DFT results

- YScAl2O6 in #164: DFT (PBE) calculated band-gap energy 3.84 eV
- ZrTiN2I2 in #25: r²SCAN+rVV10 volume 22.6 A^3/atom